acetic acid adsorbed on bare anatase TiO2(001), not dissociated, surface concentration 0.78E14 cm-2 by RPBE-D3//r2SCAN+rVV10 (remark: the real surface's reconstruction is left out; the surface is metastable, as it has a lower form; at best metastable, as a reacted form is lower in r2SCAN+rVV10; a bond of the surface opens) → energy of adsorption, negative when adsorption is favorable -1.52 eV